When a neutral S-on-Se antisite (S_Se) in trigonal WMoS3Se (P3m1) (24-atom supercell, referenced to the pure elements) is calculated with rev-vdW-DF2 (remark: doubtful: it includes the strain energy of another functional's geometry), the defect formation enthalpy ΔHf is -0.7 eV.